First-principles data

| formula | space group | method | enthalpy of mixing ΔH_mix from the C2/m end members Zr2TiSe6 and Hf2TiSe6 [meV/atom] |
|---|---|---|---|
| TiZrHfSe6 | Cm, monoclinic | HSE06+D3 | 0.327 |